{"compound": "otherwise hydrogen-saturated 2×1 silicon (001) surface", "system": "band of the antisymmetric deformation of SiH3 bonded to Ge (2 modes per cell) at the reacting site after the step SiH3CH3(g) → SiH3* + CH3* (at neighbouring atoms of two dimers in one row (bare Ge and bare Ge)), cell covering 2.4 square nanometres", "method": "rev-vdW-DF2", "remark": "not checked against measurements; the product may have lower forms", "infrared intensity I⊥ (per cell, field perpendicular to the surface plane) [km/mol]": 3.1}